First-principles data

amorphous Ga-Zn mixed oxide with a molar Ga-to-Zn ratio of 1:1, O atom (bonded to 1 Ga and 2 Zn; to 1 Ga and 3 Zn without the defect; 2.71 Å from the defect) at an O vacancy (charge +2; the missing O was bonded to 2 Ga and 1 Zn; nearest metals Zn at 2.1 Å, Ga at 2.1 Å, Ga at 2.5 Å, Ga at 3.1 Å and Ga at 3.7 Å); HSE06 on r2SCAN geometries (remark: such values missed their lab check; a learned potential made the glass; includes a lasting rearrangement of the glass); C_Q(¹⁷O): 4.82 MHz
amorphous In-Ga mixed oxide with a molar In-to-Ga ratio of 1:2, O atom (bonded to 1 In and 2 Ga; 2.52 Å from the defect) at interstitial H (charge -1; as a hydroxyl; nearest metals Ga at 2.4 Å, Ga at 2.5 Å, Ga at 2.7 Å, Ga at 2.8 Å and In at 3.2 Å); LAK on r2SCAN geometries (remark: such values missed their lab check; a learned potential made the glass; it may ionize in a larger cell; metals trap two of the electrons, and in HSE06 such forms are almost never as stable as charge +1); C_Q(¹⁷O): 5.18 MHz
amorphous Ga-Zn mixed oxide with a molar Ga-to-Zn ratio of 5:1, O atom (bonded to 3 Ga; 3.68 Å from the defect) at interstitial H (charge -1; as a hydroxyl; nearest metals Ga at 2.5 Å, Ga at 2.8 Å, Ga at 2.8 Å, Ga at 2.8 Å and Zn at 3.2 Å); HSE06 on r2SCAN geometries (remark: such values missed their lab check; a learned potential made the glass; metals trap two of the electrons); C_Q(¹⁷O): -5.00 MHz
amorphous In-Ga mixed oxide with a molar In-to-Ga ratio of 3:1, O atom (bonded to 2 In and 1 Ga; 3.52 Å from the defect) at interstitial H (charge -1; as H on metal; nearest metals Ga at 1.6 Å, In at 2.4 Å, In at 3.1 Å, In at 3.3 Å and Ga at 3.6 Å); r²SCAN (remark: such values missed their lab check; a learned potential made the glass; usually not the lowest form at this charge; includes a lasting rearrangement of the glass; the sign means little, as η is near 1); C_Q(¹⁷O): -4.34 MHz; η (EFG): 0.92
a-In–Ga–Zn–O with cation ratio In:Ga:Zn = 5:1:3, O atom (neighbours In at 2.14 Å (which has 6 O), In at 2.17 Å (5 O), In at 2.20 Å (6 O), Zn at 2.38 Å (5 O); 2.68 Å from the defect) at interstitial H (charge -1; as H on metal; nearest metals Zn at 1.7 Å, In at 1.9 Å, Zn at 2.6 Å, In at 3.2 Å and In at 3.3 Å); LAK on r2SCAN geometries (remark: such values missed their lab check; a learned potential made the glass; usually not the lowest form at this charge; includes a lasting rearrangement of the glass); C_Q(¹⁷O): 3.60 MHz; η (EFG): 0.54
amorphous Ga-Zn mixed oxide with a molar Ga-to-Zn ratio of 1:2, O atom (bonded to 3 Ga; 3.81 Å from the defect) at an O vacancy (charge 0; the missing O was bonded to 2 Ga and 1 Zn; nearest metals Zn at 1.5 Å, Ga at 1.9 Å, Ga at 2.4 Å, Ga at 2.9 Å and Zn at 3.2 Å); HSE06 on r2SCAN geometries (remark: such values missed their lab check; a learned potential made the glass; includes a lasting rearrangement of the glass); C_Q(¹⁷O): 4.74 MHz
a-In–Ga–Zn–O with cation ratio In:Ga:Zn = 2:1:3, O atom (bonded to 1 In and 2 Zn; 3.28 Å from the defect) at an O vacancy (charge 0; the missing O was bonded to 1 Ga and 3 Zn; nearest metals Ga at 1.6 Å, Zn at 1.7 Å, Zn at 1.9 Å, Zn at 2.4 Å and Zn at 3.4 Å); LAK on r2SCAN geometries (remark: such values missed their lab check; a learned potential made the glass); C_Q(¹⁷O): 5.51 MHz
amorphous Ga₂O₃ (a-Ga₂O₃), O atom (bonded to 3 Ga; 3.88 Å from the defect) at an O vacancy (charge +2; the missing O was bonded to 3 Ga; nearest metals Ga at 2.4 Å, Ga at 2.7 Å, Ga at 2.8 Å, Ga at 3.0 Å and Ga at 3.0 Å); r²SCAN (remark: such values missed their lab check; a learned potential made the glass); C_Q(¹⁷O): 4.49 MHz; η (EFG): 0.13
amorphous In-Zn oxide (In:Zn = 1:5), O atom (bonded to 1 In and 3 Zn; 3.00 Å from the defect) at an O vacancy (charge +2; the missing O was bonded to 4 Zn; nearest metals Zn at 1.9 Å, Zn at 2.2 Å, Zn at 2.5 Å, Zn at 2.5 Å and Zn at 3.3 Å); LAK on r2SCAN geometries (remark: such values missed their lab check; a learned potential made the glass); C_Q(¹⁷O): -3.42 MHz
a-In–Ga–Zn–O with cation ratio In:Ga:Zn = 3:1:1, O atom (bonded to 2 In and 2 Ga at 1.89 to 2.44 Å), defect-free, melt-quenched sample 8; r2SCAN with semicore states (remark: such values missed their lab check; a learned potential made the glass); C_Q(¹⁷O): -3.24 MHz
amorphous Ga-Zn oxide (Ga:Zn = 2:1), O atom (bonded to 3 Ga; 3.87 Å from the defect) at interstitial H (charge +1; as a hydroxyl; nearest metals Ga at 2.2 Å, Ga at 2.4 Å, Ga at 2.6 Å, Ga at 3.1 Å and Zn at 3.3 Å); HSE06 on r2SCAN geometries (remark: such values missed their lab check; a learned potential made the glass); C_Q(¹⁷O): 5.15 MHz
amorphous In-Ga oxide (In:Ga = 2:1), O atom (bonded to 3 In and 1 Ga; to 3 In and 2 Ga without the defect; 2.93 Å from the defect) at an O vacancy (charge +2; the missing O was bonded to 3 Ga; nearest metals Ga at 2.2 Å, Ga at 2.5 Å, Ga at 2.6 Å, Ga at 2.8 Å and Ga at 3.1 Å); LAK on r2SCAN geometries (remark: such values missed their lab check; a learned potential made the glass; the structure isn't a minimum in HSE06); C_Q(¹⁷O): 2.25 MHz
a-In–Ga–Zn–O with cation ratio In:Ga:Zn = 1:3:2, O atom (bonded to 2 Ga and 1 Zn; 2.48 Å from the defect) at interstitial H (charge -1; as H on metal; nearest metals Zn at 1.6 Å, Ga at 1.9 Å, Ga at 2.7 Å, Zn at 2.7 Å and Zn at 3.6 Å); HSE06 on r2SCAN geometries (remark: such values missed their lab check; a learned potential made the glass; usually not the lowest form at this charge); C_Q(¹⁷O): 4.14 MHz
amorphous In-Ga mixed oxide with a molar In-to-Ga ratio of 1:1, O atom (bonded to 3 Ga; 3.35 Å from the defect) at an O vacancy (charge +2; the missing O was bonded to 4 In; nearest metals In at 2.1 Å, In at 2.2 Å, In at 2.2 Å, In at 2.2 Å and Ga at 3.4 Å); r²SCAN (remark: such values missed their lab check; a learned potential made the glass); C_Q(¹⁷O): 5.33 MHz; η (EFG): 0.27
amorphous In-Ga-Zn oxide (In:Ga:Zn = 1:4:1), O atom (bonded to 1 In, 2 Ga and 1 Zn; 3.84 Å from the defect) at an O vacancy with one H 2.5 Å away (charge +1; as H on metal; the missing O was bonded to 3 Ga; the metals nearest to the vacant site are Ga at 1.8 Å, Ga at 2.2 Å, Ga at 2.3 Å, Zn at 2.8 Å and Ga at 3.1 Å); LAK on r2SCAN geometries (remark: such values missed their lab check; a learned potential made the glass); C_Q(¹⁷O): -2.34 MHz
amorphous In-Zn mixed oxide with a molar In-to-Zn ratio of 2:1, O atom (bonded to 2 In and 1 Zn; 3.30 Å from the defect) at an O vacancy (charge 0; the missing O was bonded to 3 In and 1 Zn; nearest metals In at 1.6 Å, In at 2.1 Å, In at 2.4 Å, Zn at 2.7 Å and In at 3.7 Å); LAK on r2SCAN geometries (remark: such values missed their lab check; a learned potential made the glass; it may ionize in a larger cell); C_Q(¹⁷O): 4.62 MHz
amorphous In-Zn mixed oxide with a molar In-to-Zn ratio of 5:1, O atom (bonded to 3 In and 1 Zn; 1.63 Å from the defect) at an O vacancy holding two H (charge 0; as two H on metals; the missing O was bonded to 3 In; nearest metals In at 1.8 Å, In at 2.3 Å, In at 2.4 Å, In at 3.1 Å and In at 3.3 Å); r²SCAN (remark: such values missed their lab check; a learned potential made the glass); C_Q(¹⁷O): -2.32 MHz; η (EFG): 0.64
a-In–Ga–Zn–O with cation ratio In:Ga:Zn = 5:1:6, O atom (bonded to 1 In and 3 Zn; 3.67 Å from the defect) (the lower in coupling of 2 such) at interstitial H (charge +1; as a hydroxyl; nearest metals Zn at 2.2 Å, In at 2.5 Å, Zn at 2.5 Å, In at 2.5 Å and In at 2.6 Å); LAK on r2SCAN geometries (remark: such values missed their lab check; a learned potential made the glass); C_Q(¹⁷O): -2.04 MHz
a-In–Ga–Zn–O with cation ratio In:Ga:Zn = 4:1:1, O atom (bonded to 2 In and 1 Ga; 3.99 Å from the defect) at an O vacancy with one H 3.5 Å away (charge -1; as H on metal; the missing O was bonded to 2 In and 1 Ga; the metals nearest to the vacant site are In at 1.7 Å, In at 1.8 Å, In at 2.1 Å, In at 3.0 Å and In at 3.6 Å); LAK on r2SCAN geometries (remark: such values missed their lab check; a learned potential made the glass; it may ionize in a larger cell; metals trap two of the electrons, and in HSE06 such forms are almost never as stable as charge +1); C_Q(¹⁷O): 4.27 MHz
a-In–Ga–Zn–O with cation ratio In:Ga:Zn = 2:3:1, O atom (bonded to 1 In, 1 Ga and 1 Zn at 1.82 to 2.09 Å), defect-free, melt-quenched sample 5; LAK on r2SCAN geometries (remark: such values missed their lab check; a learned potential made the glass); C_Q(¹⁷O): 4.88 MHz
a-In–Ga–Zn–O with cation ratio In:Ga:Zn = 3:1:2, O atom (bonded to 3 In and 1 Zn; 3.81 Å from the defect) at interstitial H (charge -1; as a hydroxyl; nearest metals Ga at 2.3 Å, Zn at 2.5 Å, In at 2.6 Å, In at 2.8 Å and Zn at 2.8 Å); HSE06 on r2SCAN geometries (remark: such values missed their lab check; a learned potential made the glass; it may ionize in a larger cell; metals trap two of the electrons, and in HSE06 such forms are almost never as stable as charge +1); C_Q(¹⁷O): -2.27 MHz
a-In–Ga–Zn–O with cation ratio In:Ga:Zn = 1:3:6, O atom (bonded to 2 Ga and 1 Zn; 3.44 Å from the defect) at interstitial H (charge -1; as H on metal; nearest metals Zn at 1.7 Å, Zn at 1.7 Å, Ga at 2.9 Å, Zn at 3.1 Å and Ga at 3.4 Å); r²SCAN (remark: such values missed their lab check; a learned potential made the glass; usually not the lowest form at this charge); C_Q(¹⁷O): 5.42 MHz; η (EFG): 0.65
a-In–Ga–Zn–O with cation ratio In:Ga:Zn = 1:2:1, O atom (bonded to 2 Ga and 1 Zn; 3.09 Å from the defect) at an O vacancy (charge +2; the missing O was bonded to 1 In and 2 Zn; nearest metals Zn at 2.0 Å, In at 2.0 Å, Zn at 2.1 Å, Ga at 3.5 Å and In at 3.7 Å); r²SCAN (remark: such values missed their lab check; a learned potential made the glass; includes a lasting rearrangement of the glass); C_Q(¹⁷O): 6.23 MHz; η (EFG): 0.29
amorphous In-Ga-Zn oxide (In:Ga:Zn = 4:2:3), O atom (bonded to 1 In, 1 Ga and 1 Zn; 3.17 Å from the defect) at an O vacancy (charge +2; the missing O was bonded to 1 In, 1 Ga and 1 Zn; nearest metals In at 2.3 Å, Zn at 2.7 Å, Zn at 2.7 Å, Ga at 3.2 Å and Ga at 3.4 Å); r²SCAN (remark: such values missed their lab check; a learned potential made the glass; includes a lasting rearrangement of the glass); C_Q(¹⁷O): 4.48 MHz; η (EFG): 0.60
a-In–Ga–Zn–O with cation ratio In:Ga:Zn = 3:2:1, O atom (bonded to 2 In and 2 Ga at 1.84 to 2.23 Å), defect-free, melt-quenched sample 6; r2SCAN with semicore states (remark: such values missed their lab check; a learned potential made the glass); C_Q(¹⁷O): 2.22 MHz
amorphous InGaZnO₄ with a low mass density of 5.24 g cm⁻³, O atom (bonded to 1 Ga and 2 Zn; 3.03 Å from the defect) at an O vacancy holding two H (charge 0; as two H on metals; the missing O was bonded to 1 In, 1 Ga and 1 Zn; nearest metals Ga at 1.7 Å, Zn at 2.0 Å, In at 2.6 Å, Zn at 3.0 Å and In at 3.6 Å); HSE06 on r2SCAN geometries (remark: such values missed their lab check; a learned potential made the glass; includes a lasting rearrangement of the glass); C_Q(¹⁷O): 4.37 MHz
a-In–Ga–Zn–O with cation ratio In:Ga:Zn = 1:1:4, O atom (bonded to 1 In, 2 Ga and 1 Zn; 3.87 Å from the defect) at interstitial H (charge -1; as a hydroxyl; nearest metals Zn at 2.4 Å, Ga at 2.6 Å, Zn at 2.6 Å, Ga at 2.7 Å and Zn at 2.8 Å); LAK on r2SCAN geometries (remark: such values missed their lab check; a learned potential made the glass; the structure isn't a minimum in HSE06; it may ionize in a larger cell; metals trap two of the electrons, and in HSE06 such forms are almost never as stable as charge +1; includes a lasting rearrangement of the glass); C_Q(¹⁷O): -0.78 MHz
amorphous Ga-Zn mixed oxide with a molar Ga-to-Zn ratio of 1:5, O atom (bonded to 1 Ga and 2 Zn; 3.81 Å from the defect) at interstitial H (charge -1; as H on metal; nearest metals Zn at 1.6 Å, Zn at 1.8 Å, Zn at 3.1 Å, Zn at 3.2 Å and Ga at 3.3 Å); LAK on r2SCAN geometries (remark: such values missed their lab check; a learned potential made the glass; usually not the lowest form at this charge); C_Q(¹⁷O): 4.49 MHz
amorphous In₂O₃ (a-In₂O₃), O atom (bonded to 4 In; to 3 In without the defect; 2.53 Å from the defect) at interstitial H (charge -1; as H on metal; nearest metals In at 1.7 Å, In at 3.1 Å, In at 3.1 Å, In at 3.2 Å and In at 3.5 Å); r²SCAN (remark: such values missed their lab check; a learned potential made the glass; usually not the lowest form at this charge; includes a lasting rearrangement of the glass); C_Q(¹⁷O): 1.71 MHz; η (EFG): 0.23
a-In–Ga–Zn–O with cation ratio In:Ga:Zn = 2:1:1, O atom (bonded to 2 In, 1 Ga and 1 Zn at 1.91 to 2.41 Å), defect-free, melt-quenched sample 8; LAK on r2SCAN geometries (remark: such values missed their lab check; a learned potential made the glass); C_Q(¹⁷O): -1.93 MHz
amorphous In-Zn oxide (In:Zn = 1:3), O atom (bonded to 1 In and 3 Zn; 2.89 Å from the defect) at an O vacancy holding two H (charge 0; as two H on metals; the missing O was bonded to 4 Zn; nearest metals Zn at 1.7 Å, Zn at 2.0 Å, Zn at 2.5 Å, Zn at 3.1 Å and Zn at 3.4 Å); LAK on r2SCAN geometries (remark: such values missed their lab check; a learned potential made the glass; includes a lasting rearrangement of the glass); C_Q(¹⁷O): 2.82 MHz
amorphous In-Zn mixed oxide with a molar In-to-Zn ratio of 1:2, O atom (bonded to 3 Zn at 1.87 to 1.92 Å), defect-free, melt-quenched sample 5; LAK on r2SCAN geometries (remark: such values missed their lab check; a learned potential made the glass); C_Q(¹⁷O): 2.22 MHz